Relaxed structures from a DFT study of interstitial H at the Zn core of the 30° Shockley partial in ZnTe (F-43m)

They can include metastable forms and reference structures, such as a clean host or a free molecule. Learned potentials proposed many of the starting structures, and made any amorphous part.

The defect in the perfect supercell (HTe288Zn288, charge -3), relaxed in r2SCAN:
577
Lattice="22.469 -21.184 0 22.469 21.184 0 0 0 17.2967" pbc="T T T"
Te 22.473 -18.539 0.004
Zn 24.97 -17.653 0.004
Te 17.479 -15.011 0.005
Te 24.971 -15.008 0.004
Zn 19.976 -14.127 0.005
Zn 27.47 -14.122 0.003
Te 12.487 -11.479 0.004
Te 19.975 -11.48 0.005
Te 27.467 -11.478 0.006
Zn 14.985 -10.597 0.004
Zn 22.475 -10.598 0.004
Zn 29.965 -10.593 -0.001
Te 22.458 -7.95 0.011
Te 14.985 -7.949 0.004
Te 29.98 -7.949 0.032
Zn 9.991 -7.065 0.004
Zn 17.483 -7.067 0.002
Zn 24.955 -7.071 0.01
Te 9.991 -4.417 0.004
Te 17.48 -4.419 0.005
Te 24.966 -4.419 0.008
Te 32.459 -4.439 0.01
Te 39.949 -4.419 0.004
Zn 4.996 -3.533 0.004
Zn 12.489 -3.536 0.004
Zn 19.979 -3.538 0.005
Zn 27.466 -3.539 0.007
Te 4.997 -0.886 0.004
Te 12.489 -0.89 0.004
Te 19.977 -0.889 0.004
Te 27.463 -0.886 0.008
Te 34.953 -0.891 0.003
Te 42.445 -0.887 0.004
Zn 0.002 -0.003 0.004
Zn 7.494 -0.003 0.004
Zn 14.986 -0.006 0.004
Zn 22.475 -0.008 0.003
Zn 29.958 0.003 0.008
Zn 37.447 -0.009 0.002
Te 7.494 2.643 0.005
Te 14.985 2.64 0.003
Te 22.472 2.643 0.004
Te 37.451 2.641 0.003
Te 29.959 2.652 0.007
Zn 9.993 3.521 0.008
Zn 17.481 3.526 0.002
Zn 24.967 3.53 0.006
Zn 32.458 3.526 0.004
Zn 39.947 3.525 0.004
Te 9.997 6.162 0.013
Te 17.48 6.173 0.001
Te 24.967 6.178 0.004
Te 32.459 6.176 0.004
Zn 12.487 7.069 -0.001
Zn 19.975 7.057 0.002
Zn 27.464 7.061 0.004
Zn 34.956 7.057 0.004
Te 19.977 9.705 0
Te 27.465 9.709 0.003
Zn 14.976 10.591 0.003
Zn 22.471 10.589 0.001
Zn 29.962 10.589 0.004
Te 22.476 13.237 0.001
Te 29.963 13.237 0.004
Zn 17.471 14.115 -0.002
Zn 24.97 14.121 0.002
Te 24.969 16.769 0.003
Zn 19.973 17.648 0.003
Te 33.709 -7.95 2.129
Zn 21.224 -17.656 2.166
Te 21.226 -15.009 2.167
Te 28.716 -15.008 2.167
Zn 16.231 -14.129 2.166
Zn 23.725 -14.123 2.167
Te 16.231 -11.48 2.167
Te 23.723 -11.477 2.168
Te 31.216 -11.48 2.167
Zn 11.239 -10.597 2.166
Zn 18.73 -10.598 2.168
Zn 26.223 -10.592 2.167
Te 11.239 -7.949 2.166
Te 18.722 -7.95 2.169
Te 26.216 -7.945 2.17
Zn 13.737 -7.067 2.166
Zn 21.219 -7.067 2.172
Zn 28.721 -7.073 2.171
Zn 36.202 -7.075 2.155
Te 6.245 -4.416 2.166
Te 13.736 -4.419 2.167
Te 21.224 -4.418 2.169
Te 28.712 -4.419 2.17
Te 36.201 -4.422 2.161
Zn 8.742 -3.534 2.166
Zn 16.233 -3.537 2.167
Zn 23.725 -3.538 2.17
Zn 31.214 -3.546 2.162
Zn 38.693 -3.541 2.164
Te 1.252 -0.885 2.166
Te 8.742 -0.887 2.167
Te 16.233 -0.89 2.166
Te 23.72 -0.887 2.168
Te 31.208 -0.891 2.164
Te 38.698 -0.89 2.165
Zn 3.749 0 2.166
Zn 11.241 -0.009 2.167
Zn 18.73 -0.006 2.166
Zn 26.217 -0.005 2.168
Zn 33.704 -0.011 2.164
Zn 41.193 -0.006 2.165
Te 3.75 2.646 2.167
Te 11.242 2.636 2.168
Te 18.728 2.642 2.165
Te 26.215 2.646 2.167
Te 33.706 2.641 2.166
Te 41.197 2.643 2.166
Zn 6.247 3.531 2.167
Zn 13.737 3.526 2.163
Zn 21.224 3.526 2.165
Zn 28.711 3.53 2.168
Zn 36.202 3.523 2.165
Te 13.738 6.171 2.159
Te 21.224 6.174 2.164
Te 28.712 6.178 2.166
Te 36.203 6.173 2.166
Zn 8.745 7.061 2.167
Zn 16.232 7.056 2.163
Zn 23.718 7.061 2.165
Zn 31.21 7.057 2.166
Te 16.235 9.702 2.161
Te 23.72 9.708 2.164
Te 31.211 9.706 2.166
Zn 11.246 10.591 2.156
Zn 18.727 10.587 2.163
Zn 26.215 10.592 2.164
Te 18.734 13.235 2.157
Te 26.218 13.239 2.164
Zn 21.226 14.119 2.162
Zn 28.715 14.121 2.165
Te 21.225 16.768 2.165
Zn 23.72 17.651 2.165
Te 22.474 -18.538 4.328
Zn 24.971 -17.652 4.329
Te 17.48 -15.01 4.328
Te 24.972 -15.007 4.33
Zn 19.978 -14.126 4.329
Zn 27.47 -14.121 4.33
Te 12.487 -11.48 4.328
Te 19.978 -11.479 4.33
Te 27.468 -11.476 4.331
Zn 14.984 -10.598 4.329
Zn 22.478 -10.595 4.333
Zn 29.969 -10.597 4.328
Te 14.982 -7.95 4.33
Te 22.47 -7.948 4.33
Te 29.965 -7.95 4.327
Zn 9.991 -7.065 4.328
Zn 17.48 -7.067 4.333
Zn 24.973 -7.071 4.338
Zn 32.465 -7.071 4.285
Te 9.991 -4.418 4.328
Te 17.48 -4.419 4.329
Te 24.969 -4.419 4.332
Te 32.456 -4.42 4.329
Te 39.949 -4.418 4.327
Zn 4.997 -3.532 4.328
Zn 12.489 -3.537 4.329
Zn 19.978 -3.537 4.331
Zn 27.469 -3.539 4.334
Zn 34.953 -3.544 4.324
Te 4.997 -0.885 4.328
Te 12.489 -0.89 4.33
Te 19.976 -0.888 4.329
Te 27.464 -0.887 4.329
Te 34.953 -0.891 4.328
Te 42.446 -0.886 4.327
Zn 0.003 -0.002 4.327
Zn 7.494 -0.002 4.329
Zn 14.986 -0.007 4.328
Zn 22.474 -0.006 4.33
Zn 29.963 -0.009 4.327
Zn 37.447 -0.009 4.326
Te 7.494 2.644 4.329
Te 14.985 2.64 4.326
Te 22.471 2.644 4.328
Te 29.961 2.643 4.327
Te 37.451 2.641 4.327
Zn 9.993 3.523 4.328
Zn 17.481 3.525 4.328
Zn 24.966 3.531 4.326
Zn 32.458 3.524 4.327
Zn 39.947 3.525 4.327
Te 9.995 6.167 4.326
Te 17.481 6.172 4.326
Te 24.967 6.179 4.326
Te 32.459 6.174 4.327
Zn 12.491 7.053 4.322
Zn 19.976 7.057 4.326
Zn 27.462 7.064 4.325
Zn 34.955 7.055 4.328
Te 12.493 9.696 4.318
Te 19.977 9.705 4.325
Te 27.464 9.711 4.326
Zn 14.986 10.585 4.322
Zn 22.471 10.589 4.327
Zn 29.962 10.59 4.327
Te 15 13.233 4.312
Te 22.475 13.238 4.325
Te 29.963 13.238 4.327
Zn 17.489 14.117 4.319
Zn 24.97 14.121 4.327
Te 24.97 16.769 4.328
Zn 19.974 17.649 4.327
Te 33.746 -7.958 6.418
Zn 21.225 -17.655 6.49
Te 21.227 -15.008 6.491
Te 28.715 -15.008 6.494
Zn 16.233 -14.127 6.49
Zn 23.724 -14.119 6.492
Te 16.233 -11.479 6.49
Te 23.725 -11.475 6.495
Te 31.219 -11.494 6.486
Zn 11.239 -10.595 6.489
Zn 18.731 -10.596 6.492
Zn 26.23 -10.588 6.499
Te 11.238 -7.947 6.49
Te 18.73 -7.948 6.492
Te 26.201 -7.944 6.506
Zn 13.736 -7.066 6.492
Zn 21.233 -7.068 6.499
Zn 28.693 -7.068 6.476
Zn 36.227 -7.068 6.473
Te 6.245 -4.416 6.49
Te 13.736 -4.419 6.492
Te 21.224 -4.419 6.491
Te 28.716 -4.418 6.495
Te 36.204 -4.419 6.49
Zn 8.742 -3.534 6.49
Zn 16.234 -3.536 6.492
Zn 23.725 -3.543 6.5
Zn 31.222 -3.545 6.506
Zn 38.697 -3.537 6.489
Te 1.252 -0.885 6.49
Te 8.742 -0.887 6.49
Te 16.233 -0.888 6.491
Te 23.721 -0.89 6.49
Te 31.208 -0.889 6.489
Te 38.701 -0.888 6.489
Zn 3.749 -0.001 6.49
Zn 11.24 -0.005 6.491
Zn 18.731 -0.006 6.492
Zn 26.214 0.003 6.487
Zn 33.704 -0.009 6.492
Zn 41.195 -0.004 6.489
Te 3.749 2.646 6.491
Te 11.24 2.64 6.491
Te 18.728 2.643 6.491
Te 33.707 2.642 6.489
Te 41.198 2.644 6.489
Te 26.214 2.652 6.486
Zn 6.246 3.532 6.491
Zn 13.737 3.522 6.489
Zn 21.225 3.526 6.491
Zn 28.71 3.537 6.482
Zn 36.203 3.524 6.49
Te 13.739 6.167 6.485
Te 21.224 6.175 6.489
Te 28.712 6.184 6.486
Te 36.205 6.174 6.49
Zn 8.748 7.05 6.487
Zn 16.232 7.057 6.488
Zn 23.719 7.059 6.489
Zn 31.211 7.06 6.488
Te 16.233 9.703 6.487
Te 23.72 9.707 6.489
Te 31.211 9.708 6.489
Zn 11.245 10.583 6.478
Zn 18.727 10.587 6.487
Zn 26.216 10.591 6.489
Te 18.736 13.235 6.484
Te 26.218 13.239 6.489
Zn 21.228 14.12 6.487
Zn 28.714 14.12 6.49
Te 21.225 16.768 6.489
Zn 23.72 17.651 6.489
Te 30.001 -8 8.563
Zn 32.496 -7.108 8.58
Zn 27.441 -3.527 8.637
Zn 34.934 -3.544 8.649
Te 27.461 -0.873 8.645
Zn 29.955 0.018 8.638
Te 29.958 2.665 8.643
Zn 32.46 3.531 8.649
Zn 12.489 7.05 8.646
Te 12.489 9.691 8.642
Zn 14.98 10.587 8.649
Te 14.997 13.235 8.643
Zn 17.486 14.116 8.646
Te 22.473 -18.539 8.652
Zn 24.969 -17.654 8.653
Te 17.481 -15.01 8.652
Te 24.968 -15.009 8.654
Zn 19.978 -14.125 8.653
Zn 27.464 -14.117 8.657
Te 12.488 -11.476 8.651
Te 19.978 -11.479 8.653
Te 27.452 -11.478 8.669
Zn 14.986 -10.596 8.652
Zn 22.477 -10.592 8.661
Zn 29.954 -10.631 8.65
Te 14.985 -7.948 8.653
Te 22.478 -7.948 8.656
Zn 9.991 -7.065 8.652
Zn 17.483 -7.067 8.654
Zn 25 -7.112 8.745
Te 9.991 -4.417 8.653
Te 17.482 -4.418 8.653
Te 24.961 -4.437 8.653
Te 32.451 -4.43 8.665
Te 39.949 -4.418 8.651
Zn 4.996 -3.533 8.652
Zn 12.488 -3.535 8.653
Zn 19.983 -3.539 8.657
Te 4.997 -0.886 8.652
Te 12.488 -0.888 8.653
Te 19.979 -0.889 8.653
Te 34.956 -0.889 8.652
Te 42.445 -0.886 8.651
Zn 0.002 -0.003 8.652
Zn 7.494 -0.003 8.652
Zn 14.985 -0.005 8.653
Zn 22.477 -0.007 8.654
Zn 37.45 -0.008 8.651
Te 7.493 2.643 8.653
Te 14.984 2.642 8.653
Te 22.473 2.643 8.652
Te 37.454 2.643 8.652
Zn 9.991 3.525 8.653
Zn 17.48 3.527 8.653
Zn 24.969 3.528 8.652
Zn 39.949 3.526 8.652
Te 9.991 6.169 8.654
Te 17.479 6.174 8.652
Te 24.968 6.177 8.651
Te 32.46 6.18 8.65
Zn 19.975 7.058 8.652
Zn 27.464 7.06 8.651
Zn 34.957 7.06 8.651
Te 19.976 9.706 8.651
Te 27.465 9.709 8.651
Zn 22.47 10.589 8.651
Zn 29.962 10.59 8.651
Te 22.473 13.237 8.652
Te 29.963 13.238 8.652
Zn 24.968 14.12 8.652
Te 24.969 16.768 8.652
Zn 19.973 17.649 8.651
Te 33.769 -7.999 10.729
Zn 21.225 -17.653 10.814
Te 21.228 -15.006 10.815
Te 28.712 -15.013 10.817
Zn 16.236 -14.123 10.814
Zn 23.726 -14.111 10.815
Te 16.234 -11.476 10.814
Te 23.732 -11.469 10.816
Te 31.208 -11.487 10.822
Zn 11.24 -10.595 10.814
Zn 18.733 -10.594 10.815
Zn 26.209 -10.486 10.819
Te 11.24 -7.947 10.814
Te 18.729 -7.947 10.816
Te 26.378 -7.887 10.809
Zn 13.737 -7.066 10.815
Zn 21.232 -7.073 10.817
Zn 36.231 -7.069 10.82
Zn 29.547 -6.787 10.843
Te 6.245 -4.416 10.814
Te 13.737 -4.418 10.815
Te 21.23 -4.42 10.816
Te 36.2 -4.418 10.812
Te 28.694 -4.305 10.82
Zn 8.742 -3.534 10.814
Zn 16.235 -3.536 10.815
Zn 23.736 -3.541 10.817
Zn 31.204 -3.453 10.824
Zn 38.692 -3.539 10.814
Te 1.251 -0.887 10.814
Te 8.742 -0.887 10.815
Te 16.234 -0.888 10.815
Te 23.724 -0.889 10.815
Te 38.701 -0.887 10.814
Te 31.219 -0.812 10.799
Zn 3.748 -0.003 10.814
Zn 11.24 -0.005 10.815
Zn 18.732 -0.006 10.815
Zn 26.22 -0.005 10.816
Zn 33.722 0.018 10.813
Zn 41.195 -0.004 10.813
Te 3.748 2.643 10.815
Te 11.239 2.641 10.816
Te 18.729 2.643 10.815
Te 26.218 2.647 10.814
Te 41.199 2.645 10.814
Te 33.716 2.664 10.813
Zn 6.245 3.529 10.815
Zn 13.735 3.529 10.815
Zn 21.226 3.526 10.814
Zn 28.713 3.532 10.814
Zn 36.212 3.537 10.813
Te 13.733 6.174 10.815
Te 21.224 6.174 10.813
Te 28.713 6.181 10.813
Te 36.208 6.183 10.813
Zn 8.741 7.057 10.818
Zn 16.227 7.06 10.813
Zn 23.72 7.059 10.813
Zn 31.211 7.06 10.813
Te 16.229 9.705 10.813
Te 23.72 9.707 10.813
Te 31.211 9.708 10.814
Zn 11.247 10.554 10.82
Zn 18.723 10.589 10.812
Zn 26.216 10.59 10.813
Te 18.727 13.237 10.814
Te 26.218 13.238 10.813
Zn 21.221 14.118 10.813
Zn 28.714 14.12 10.814
Te 21.223 16.767 10.814
Zn 23.718 17.65 10.814
H 31.17 -6.248 10.905
Zn 32.031 -6.795 12.286
Zn 25.014 -7.111 12.887
Te 22.469 -18.544 12.977
Zn 24.965 -17.662 12.977
Te 17.483 -15.007 12.976
Te 24.959 -15.02 12.978
Zn 19.98 -14.123 12.976
Zn 27.452 -14.133 12.978
Te 12.488 -11.477 12.977
Te 19.978 -11.478 12.977
Te 27.434 -11.501 12.968
Zn 29.944 -10.684 13.01
Zn 14.986 -10.596 12.977
Zn 22.477 -10.59 12.971
Te 14.985 -7.948 12.977
Te 22.486 -7.947 12.973
Zn 9.991 -7.065 12.976
Zn 17.483 -7.067 12.977
Te 9.991 -4.417 12.977
Te 17.483 -4.419 12.977
Te 24.962 -4.437 12.981
Te 39.945 -4.42 12.976
Te 32.464 -4.304 12.996
Zn 4.996 -3.533 12.976
Zn 12.488 -3.536 12.977
Zn 19.983 -3.539 12.975
Zn 27.441 -3.526 13.001
Zn 34.98 -3.528 12.99
Te 4.997 -0.886 12.977
Te 12.488 -0.888 12.977
Te 19.979 -0.889 12.977
Te 27.463 -0.873 12.986
Te 34.965 -0.874 12.976
Te 42.443 -0.889 12.976
Zn 7.493 -0.002 12.977
Zn 14.985 -0.004 12.976
Zn 22.478 -0.008 12.977
Zn 29.962 0.007 12.976
Zn 37.456 0.003 12.977
Te 7.494 2.643 12.978
Te 14.984 2.643 12.976
Te 22.474 2.643 12.976
Te 29.96 2.658 12.979
Te 37.457 2.651 12.976
Zn 9.991 3.528 12.977
Zn 17.48 3.528 12.976
Zn 24.97 3.528 12.976
Zn 32.459 3.531 12.977
Zn 39.952 3.53 12.976
Te 9.991 6.17 12.98
Te 17.478 6.175 12.975
Te 24.969 6.177 12.976
Te 32.46 6.18 12.976
Zn 12.485 7.066 12.98
Zn 19.974 7.058 12.975
Zn 27.465 7.061 12.976
Zn 34.957 7.059 12.976
Te 12.481 9.704 12.995
Te 19.974 9.706 12.974
Te 27.465 9.709 12.976
Zn 14.97 10.594 12.971
Zn 22.469 10.589 12.975
Zn 29.963 10.589 12.976
Te 14.98 13.238 12.994
Te 22.473 13.237 12.975
Te 29.963 13.238 12.976
Zn 17.468 14.114 12.977
Zn 24.968 14.12 12.975
Te 24.969 16.768 12.976
Zn 19.969 17.647 12.975
Zn 22.469 21.178 12.976
Te 29.875 -8.073 13.127
Te 33.637 -7.89 14.984
Zn 21.224 -17.657 15.139
Te 21.223 -15.01 15.14
Te 28.716 -15.011 15.139
Zn 16.233 -14.127 15.139
Zn 23.72 -14.122 15.14
Te 16.233 -11.479 15.139
Te 23.719 -11.478 15.139
Zn 11.239 -10.595 15.139
Zn 18.731 -10.596 15.138
Zn 26.224 -10.592 15.138
Zn 33.711 -10.489 15.148
Te 11.239 -7.947 15.139
Te 18.732 -7.948 15.138
Te 26.176 -7.948 15.143
Zn 13.737 -7.066 15.139
Zn 21.236 -7.07 15.13
Te 6.245 -4.416 15.138
Te 13.737 -4.419 15.139
Te 21.224 -4.42 15.141
Te 28.709 -4.422 15.147
Te 36.208 -4.439 15.144
Zn 8.742 -3.534 15.139
Zn 16.235 -3.537 15.138
Zn 23.725 -3.544 15.134
Zn 38.689 -3.543 15.14
Te 1.251 -0.886 15.138
Te 8.742 -0.887 15.139
Te 16.233 -0.889 15.138
Te 23.723 -0.891 15.14
Te 31.203 -0.873 15.145
Te 38.7 -0.89 15.138
Zn 3.748 -0.003 15.139
Zn 11.24 -0.005 15.139
Zn 18.731 -0.006 15.137
Zn 26.216 0.003 15.144
Zn 33.705 -0.006 15.137
Zn 41.193 -0.006 15.138
Te 3.749 2.643 15.139
Te 11.24 2.641 15.139
Te 18.729 2.642 15.137
Te 33.707 2.646 15.138
Te 41.197 2.643 15.139
Te 26.215 2.652 15.142
Zn 6.246 3.531 15.14
Zn 13.736 3.527 15.139
Zn 21.225 3.526 15.137
Zn 28.712 3.534 15.14
Zn 36.203 3.526 15.138
Te 13.736 6.171 15.138
Te 21.224 6.174 15.136
Te 28.713 6.182 15.139
Te 36.205 6.176 15.139
Zn 16.229 7.062 15.137
Zn 23.719 7.058 15.137
Zn 31.211 7.06 15.139
Te 16.228 9.707 15.135
Te 23.72 9.707 15.136
Te 31.211 9.708 15.139
Zn 18.721 10.588 15.136
Zn 26.216 10.59 15.137
Te 18.73 13.236 15.136
Te 26.218 13.238 15.137
Zn 21.222 14.119 15.136
Zn 28.715 14.12 15.138
Te 21.223 16.767 15.137
Zn 23.718 17.65 15.137
Te 31.237 -11.502 15.161
Zn 28.665 -7.073 15.217
Zn 36.111 -7.113 15.155
Zn 31.203 -3.526 15.172
Zn 8.75 7.051 15.152
Zn 32.516 -7.112 17.202
Zn 34.946 -3.543 17.289
Te 12.484 9.71 17.288
Te 14.983 13.234 17.292
